Calculations on Er at the Al position (Er_{Al}) in Al2AsSb (P-4m2) (an ordered alloy, with the pure elements as reservoirs) with HSE06 (remark: the guest's 4f shell is frozen; not checked against measurements) yield a defect formation energy with EF halfway between the VBM and CBM of -0.28 eV, an energetically most favorable charge state, Fermi level halfway between VBM and CBM of 0.00 e and a formation energy in the 0 charge state with the Fermi level at the valence band maximum of -0.28 eV.

Calculations on the reaction ZnEt2 → ZnEt* + Et* (dissociative adsorption) on unpassivated Pt(111) surface (1.07 nm² cell) with r2SCAN+rVV10 (remark: its electronic state is in doubt) yield a ZPE(product) − ZPE(separated reactants) of 0.02 eV.

Calculations on the reaction GeCl3* + H* → GeCl2* + HCl(g) (elimination from an adsorbed fragment; the group's Cl leaves with the other site's H) at neighbouring atoms of two dimers in one row (Ge-GeCl3 and Ge-H) on otherwise H-covered Ge(001)-2×1 (2.56 nm² cell) with transition-state theory on rev-vdW-DF2//r2SCAN+rVV10 (remark: not checked against measurements; its electronic state is in doubt; the products lie above the transition state) yield a log10 of the rate constant in s⁻¹ at 300 °C of -0.1, a log10 of the rate constant in s⁻¹ at 400 °C of 2.0 and a log10 of the rate constant in s⁻¹ at 500 °C of 3.6.

Calculations on GaAs (F-43m) with Hg replacing 3.12% of the Ga atoms (6.9×10²⁰ cm⁻³) (periodic array of neutral dopants, at the undoped r2SCAN lattice, no spin-orbit coupling) with HSE06 on r2SCAN geometries (remark: not checked against measurements) yield a doping-induced shift of the lowest VBM-derived level of -0.683 eV, a lowest-sublevel spectral weight of the split valence band edge Ev of 9 %, a ΔE on doping of the 2nd-lowest split VBM level of 0.166 eV and a share of the valence-band-edge spectral weight in the second-lowest split level of 89 %.

With HSE06-D3(BJ)//r2SCAN+rVV10, we obtain for the reaction Y(OCH3)* + F* + Si(CH3)3(OCH3)(g) → Y(OCH3)2* + SiF(CH3)3(g) at a top Y atom (originally bonded to 3 O and 3 F) on fluorinated bixbyite Y2O3(111), with 3.1 F per nm² (1.94 nm² cell) (remark: not checked against measurements) a reaction energy for uptake of the ligand of -0.03 eV.

With DD-PBE0 on HSE06 geometries, we obtain for Au at the Ge position (Au_{Ge}) in rutile GeO2 (charge 0, spin 1/2, about C2h symmetry, nucleus: Au with 6 O at 1.96 to 2.10 Å, part of the defect and with the most spin) (remark: transition-metal guests' couplings missed their lab check; the orbital term is left out, and may be large) a ¹⁹⁷Au Fermi contact term a_iso of -120 MHz and a b(¹⁹⁷Au) (A∥ = A_iso + 2b) of 19.9 MHz.

Calculations on an Al atom (bonded to C and 2 Cl, and to O of the surface) of intact adsorbed AlMeCl2 on Si(100)(2×1) with 0.5 ML OH and 0.5 ML H paired on each dimer, with OH confined to one side of the row (coverage 0.85 per nm²) with HSE06 ΔSCF on r2SCAN+rVV10 geometries (remark: its lab check passed, but had no case like this; the surface is metastable, as it has a lower form; its calibration, in a metal, may not carry over) yield an Al 2p3/2 binding energy (referenced to the vacuum level of the adsorbate-free surface, calibrated to one measured line) of 78.83 eV.

With r2SCAN molecular dynamics, we obtain for the recoil ejection of HfF5 from the surface of rearranged form of amorphous HfO2 with F, then modified (O replaced by 2 F: 3.3 per nm²) (kick along the outward normal to the group HfF5 as a whole with ligands that it shared with its neighbours, which has 1 Hf-O, 1 Hf-F and 4 F-Hf bonds to the surface and whose Hf lies 2.21 Å below the highest atom, 1.19 nm² cell at 0 K, one trajectory after a recoil of 15.99 eV) (remark: may be off, as the trajectory didn't conserve energy well; a learned potential made the glass) a magnetic moment summed over the atomic spheres of the HfF5 at 15.97 fs of 0.00 μ_B, a magnetic moment summed over the atomic spheres of the HfF5 at 32.35 fs of 0.00 μ_B, a magnetic moment summed over the atomic spheres of the HfF5 at 53.14 fs of 0.00 μ_B, a magnetic moment summed over the atomic spheres of the HfF5 at 72.81 fs of 0.00 μ_B, a magnetic moment summed over the atomic spheres of the HfF5 at 93.38 fs of 0.00 μ_B and a magnetic moment summed over the atomic spheres of the HfF5 at 117.95 fs of 0.00 μ_B.